formula	space group	system	functional	remark	result	expt.
(112̄0)-oriented rhombohedral gallium aluminum oxide GaAl₃O₆ surface	R3̄, rhombohedral	4.9 Å film	DFT-PBEsol	-	E_surf 1.54 J/m2	-
tetragonal Hf₃S₄Si₄Zr	I4mm, tetragonal	-	DFT-PBEsol	-	calculated band gap E_g 0.00 eV	-
GaSc2AlO6	R3	-	DFT-PBEsol	-	calculated band gap E_g 4.76 eV	-
alpha-Bi₂Mg₃	P3̄m1, trigonal	-	PET-OMat-S (machine-learned potential)	-	ΔE_f -0.18 eV atom⁻¹	formation enthalpy = -36.5 kcal/mol
BiI₆Sb	-	isolated sheet	WC	doubtful: it includes the strain energy of another functional's geometry	mixing enthalpy ΔH_mix with respect to BiI₃ and SbI₃ in the same 2D structure 0.389 meV/atom	-
orthorhombic tantalum molybdenum rhenium sulfide TaMo₂ReS₈	Imm2, orthorhombic	-	PBE+D3(BJ)	-	cell length a 3.164 Å; cell length b 24.21 Å; c-axis lattice parameter 5.479 Å	-
(010)-oriented marcasite-type RuTe₂ surface	Pnnm, orthorhombic	6.4 Å film	DFT-PBE	-	E_vac − E_VBM 4.70 eV	-
antifluorite GeMg₂	Fm3̄m, cubic	-	PET-MAD-S 1.6 (machine-learned potential)	-	atomic volume 21.5 Å³ per atom	-
(110)-oriented cubic GaMn₃ surface	Fm3̄m, cubic	4.0 Å film	DFT-r2SCAN	not the ground state; doubtful	work function Φ 4.82 eV	-
tetragonal barium manganese arsenide BaMn₂As₂	I4/mmm, tetragonal	neutral point defect V_{Mn}, 25-atom cell	DFT-PBEsol	-	electronic density of states near the Fermi level (within about 0.4 eV) 0.460 states/eV per atom; spin polarisation near the Fermi level 12.57 %; cell spin magnetic moment 3.32 μ_B; maximum atom-resolved spin moment 3.002 μ_B	-
monoclinic BiInSb₂Te₆	Cm, monoclinic	isolated sheet, 1 layer	DFT (LDA)	doubtful	electron affinity χ 4.91 eV	-
rutile VO2	P42/mnm	(100) surface, 11.3 Å film	DFT-PBEsol	-	work function Φ 5.76 eV	VO2 (P21/c): work function = 4.81 eV
hcp In	-	-	DFT-PBE	-	electronic density of states near the Fermi level (within about 0.4 eV) 0.488 states/eV per atom	-
Ga3AlN2P2	P3m1	-	DFT-PBEsol	-	modulus of rigidity (Hill average) 62.46 GPa; Young's modulus E in the Hill approximation 158.7 GPa; elastic constant C11 195.5 GPa; elastic constant C12 70.46 GPa; elastic constant C13 66.11 GPa	-
tetragonal ClCsHK	P4mm, tetragonal	point defect Se_{Cl}, 1 in 8	DFT-PBEsol	doubtful: the moment doesn't fit the electron count, so bands are partly filled on this k-mesh	cell spin magnetic moment 0.654 μ_B; maximum atom-resolved spin moment 0.111 μ_B	-
cubic BaO₆SrTiZr	F4̄3m, cubic	-	DFT-PBEsol	doubtful	m_h* (harmonic average over directions) 1.191 m_0	-
ZnGeN2	R3m	(11-20) surface, 6.4 Å film	BLYP	doubtful: it includes the strain energy of another functional's geometry	E_surf 1.03 J/m2	-
(110)-oriented cubic intermetallic Al₂Ru surface	Fm3̄m, cubic	6.1 Å film	DFT-PBEsol	-	electronic density of states near the Fermi level (within about 0.2 eV) 0.448 states/eV per atom	-
BaCu2Se2	I4/mmm	neutral Se vacancy, 25-atom cell	DFT-PBEsol	-	mean radial displacement of the defect's first coordination shell (positive outward) -0.313 Å; largest displacement magnitude among host-lattice atoms 0.316 Å	-
monoclinic Cd₂Mg₂S₃Se	Cm, monoclinic	-	DFT-PBEsol	-	total (electronic + ionic) dielectric constant 8.2	-
(112̄0)-oriented trigonal CCrMoN surface	P3m1, trigonal	7.0 Å film	DFT-PBE	doubtful	work function Φ 4.18 eV	-
(0001)-oriented rh-In₂O₃ surface	-	9.7 Å film	DFT (LDA)	-	electron affinity χ 5.64 eV	In2O3 (Ia-3): electron affinity = 4.5 eV
monoclinic aluminum chloride AlCl₃	C2/m, monoclinic	isolated sheet, 1 layer	optB88-vdW	-	E_vac − E_VBM 8.21 eV	-
tetragonal titanium ruthenium oxide TiRuO₄	P4̄2₁m, tetragonal	neutral point defect V_{Ti}, 24-atom cell	DFT-PBEsol	-	electronic density of states near the Fermi level (within about 0.4 eV) 0.595 states/eV per atom	-